DFT results

## calcite CaCO3 (No. 167), -0.8% (0001) biaxial strain
r2SCAN meta-GGA results
harmonic average of the effective mass of holes over crystal directions: 2.623 mₑ
E_strain: 0.794 meV per atom
mean in-plane normal stress in the tension-positive convention: -1.136 GPa